DFT results

Crystal & System & Method & Remark & Stable charge state throughout the Si band gap [e] \\
\hline
model 2 of a normal Si-Si bond with 2 extra Cl atoms near the SiO$_{2}$/Si(001) interface & z = 1.9 Å into Si, with z = 0 at interface 1 & r2SCAN & one site in one model; shallow levels aren't counted; its depth differs with its charge & 0.00 \\
substitutional Se at the N dangling-bond site (two Si back-bonds) close to the interface of Si$_{4}$O$_{5}$N$_{2}$ and Si(001) & a-Si$_{4}$O$_{5}$N$_{2}$ side of interface 2, d = 3.7 Å & HISS & one site in one model; shallow levels aren't counted & 0.00 \\